r2SCAN meta-GGA predicts that orthorhombic Nb<sub>3</sub>S<sub>4</sub> in Pmma has a maximum atomic magnetic moment μ<sub>max</sub> of 0.95 Bohr magnetons, a magnetization of 0.00 T, a Fermi-level spin polarization magnitude of 0.00 % and an E(lowest non-FM order) − E(FM) of -96 meV per magnetic atom.
r2SCAN+rVV10 gives NiMnS2 in Pnnm a net spin moment of 0.00 μB/atom.
r2SCAN meta-GGA gives cubic Ba<sub>2</sub>NiThO<sub>6</sub> in Fm-3m an enthalpy of formation of -2.73 eV per atom.
r2SCAN+U predicts that rhombohedral MnRhZrO<sub>5</sub> in R3m has a ρ of 5.26 g/cm³, an energy above the convex hull of competing phases of 245 meV/atom and a total density of states (TDOS) at E<sub>F</sub> of 0.39 per eV per atom.